First-principles data

InAlCu$_2$Nb$_8$ in P422, No. 89 | MACE-MPA-0 (machine-learned potential) | formation energy: 0.1 eV per atom
FeTa$_3$ in P4/mmm, No. 123 | PET-OMat-S (machine-learned potential) | formation energy: -0.1 eV per atom